DFT (LDA) run on InGa5Al2S8 in P3m1 finished: harmonic mean of the directional hole effective masses = 0.477 m₀
RPBE run on Li6SbBi in R-3m finished: harmonic mean of the directional hole effective masses = 0.221 m₀
DFT-r2SCAN run on LiLa2FeO6 in R-3, -1.2% biaxial strain in the (0001) plane (remark: doubtful) finished: harmonic mean of the directional hole effective masses = 1.390 m₀
DFT-r2SCAN run on Ca3O2Se in P-3m1 finished: harmonic mean of the directional hole effective masses = 0.566 m₀
MS2 run on marcasite FeS2 in Pnnm finished: harmonic mean of the directional hole effective masses = 0.936 m₀
DFT-r2SCAN run on LuTa3O9 in P2_1/m, (100) in-plane biaxial strain of -2.25%, no out-of-plane cell relaxation (remark: doubtful) finished: harmonic mean of the directional hole effective masses = 1.845 m₀
mBJ run on Sr2ZrTiO6 in Pmm2 (remark: doubtful) finished: harmonic mean of the directional hole effective masses = 1.614 m₀
DFT-PBE run on high quartz (silicon(IV) oxide) (remark: doubtful: the differences between the cells may be largely numerical noise or rounding) finished: harmonic mean of the directional hole effective masses = 3.056 m₀
r2SCAN+D4 run on MgS (magnesium monosulfide) in P6_3mc, (0001) plane strained biaxially by +3% finished: harmonic mean of the directional hole effective masses = 0.713 m₀
DFT-PBEsol run on YSc3Al2N6 in C2, (001) in-plane biaxial strain of +2%, no out-of-plane cell relaxation finished: harmonic mean of the directional hole effective masses = 0.395 m₀
DFT (LDA) run on Ga3BP4 in R3m finished: harmonic mean of the directional hole effective masses = 0.224 m₀
DFT (LDA) run on SnGe2SiO8 in Cmmm finished: harmonic mean of the directional hole effective masses = 1.404 m₀